Simulation summary

[HISS] an O vacancy near the interface of amorphous Al2O3 on amorphous In3GaZn2O8, 0.6 Å into the amorphous In3GaZn2O8 from interface 2, at a site bonded to 1 Al + 1 Ga + 1 In (remark: one site in one model; a metastable level in HSE06; the glass itself may hold the carrier; the same calculation in HSE06 missed its lab check): transition level above valence band of amorphous In3GaZn2O8 (+1/0) = 2.98 eV
[TASK] H_i near the a-HfO2/a-In3GaZn2O8 interface, 7.0 Å into the amorphous In3GaZn2O8 from interface 2, bonded to 1 O at charge +1, bonded to 2 In at charge -1 (remark: one site in one model; one charge is only metastable; the glass itself may hold the carrier; its depth differs with its charge; the same calculation in HSE06 missed its lab check): transition level above valence band of amorphous In3GaZn2O8 (+1/-1) = 2.29 eV